Simulation summary

Compound & Symmetry & Functional & RPA surface energy [J/m^2] \\
\hline
BaBe$_{3}$O$_{4}$ & P$\bar{6}$2c, hexagonal & RPA on RPBE's orbitals, for r2SCAN's lowest face & 0.81 \\
BaCN2 & R-3m & RPA on RPBE's orbitals, for r2SCAN+rVV10's lowest face & 0.39 \\
CaPd$_{2}$Ga$_{2}$ & I4/mmm, tetragonal & RPA on RPBE's orbitals, for r2SCAN's lowest face & 1.16 \\
RuGaAl & I4mm, tetragonal & RPA on RPBE's orbitals, for r2SCAN's lowest face & 1.84 \\
CuScHf$_{2}$N$_{4}$ & P$\bar{3}$m1, trigonal & RPA on RPBE's orbitals, for r2SCAN's lowest face & 1.43 \\
ε-Cu$_{3}$Sb & - & RPA on RPBE's orbitals, for r2SCAN's lowest face & 0.59 \\
NaTaB$_{3}$ & R$\bar{3}$m, rhombohedral & RPA on RPBE's orbitals, for r2SCAN+rVV10's lowest face & 0.53 \\
Ti$_{3}$Al$_{2}$N$_{2}$ & R$\bar{3}$m, rhombohedral & RPA on RPBE's orbitals, for r2SCAN+rVV10's lowest face & 1.19 \\
Hf$_{3}$TaC$_{4}$ & Pm$\bar{3}$m, cubic & RPA on RPBE's orbitals, for r2SCAN's lowest face & 2.09 \\
TaCuGa$_{2}$ & P4/mmm, tetragonal & RPA on RPBE's orbitals, for r2SCAN's lowest face & 1.83 \\
CaO$_{3}$ & Aea2, orthorhombic & RPA on RPBE's orbitals, for r2SCAN+rVV10's lowest face & 0.68 \\
rock-salt BaO & - & RPA on RPBE's orbitals, for r2SCAN+rVV10's lowest face & 0.46 \\